* Mo6PtNi2 (space group P-3m1): EAM (force field) lowest q = 0 optical phonon frequency ν_opt (minus sign if imaginary) 24.79 cm⁻¹
* monoclinic CaGa2La2Ni4 (space group No. 12): MACE-MPA-0 (machine-learned potential) lowest q = 0 optical phonon frequency ν_opt (minus sign if imaginary) 50.44 cm⁻¹
* orthorhombic CO2 (space group No. 60), 4.5 GPa: rVV10 lowest q = 0 optical phonon frequency ν_opt (minus sign if imaginary) -41.40 cm⁻¹
* TaAl6 (space group C2/m): DFT (PBEsol) lowest q = 0 optical phonon frequency ν_opt (minus sign if imaginary) 107.3 cm⁻¹
* tetragonal MnSb2Y (space group No. 129): PET-OMat-S (machine-learned potential) lowest q = 0 optical phonon frequency ν_opt (minus sign if imaginary) 61.39 cm⁻¹
* tetragonal N4NbZr4 (space group No. 87): MACE-MPA-0 (machine-learned potential) lowest q = 0 optical phonon frequency ν_opt (minus sign if imaginary) 103.5 cm⁻¹
* Sn2PbCdSe4 (space group Cmmm): PET-OMat-S (machine-learned potential) lowest q = 0 optical phonon frequency ν_opt (minus sign if imaginary) -31.39 cm⁻¹
* antiperovskite La3InN (space group Pm-3m), +4.5% biaxial strain in the (001) plane: r2SCAN meta-GGA lowest q = 0 optical phonon frequency ν_opt (minus sign if imaginary) 65.30 cm⁻¹